Calculated properties

[rev-vdW-DF2//r²SCAN+rVV10] clean (2×2)-reconstructed AlN(0001̄) with aluminum adatoms, neutral Sc atom on Al's site, 1.00 nm² simulation cell (remark: r2SCAN+rVV10 missed its lab check): segregation energy from the sixth atomic layer to an adatom site, negative if favourable = -1.85 eV, E_seg (layer 6 → layer 2), negative if favorable = -1.31 eV, E_seg(6→4), negative = favourable = -0.02 eV